Calculated properties

Formula; Space group; Method; Shear modulus [GPa]; Young's modulus [GPa]; Poisson ratio; Density [g/cm³]; Hydrostatic bulk modulus [GPa]; Universal anisotropy index
Sc5CoRh4; P4/mmm; DFT (r2SCAN); 66.4; 172; 0.29; 7.07; 139; 0.10
Zr2MnGe2; C2/m; DFT (r2SCAN); 80.4; 198; 0.23; 7.14; 124; 0.20